{"formula": "two-monolayer pseudomorphic Zn film on Cu(100)", "xc": "r2SCAN+rVV10", "remark": "the added element's arrangement is assumed", "work function [eV]": 4.56}
{"formula": "(553) Co surface", "sg": "Fm-3m", "case": "unreconstructed, vicinal to (111)", "xc": "LDA on rescaled PBEsol geometries", "remark": "not checked against measurements", "work function [eV]": 5.12, "experimental value": "Co (fcc, Fm-3m): work function = 5 eV"}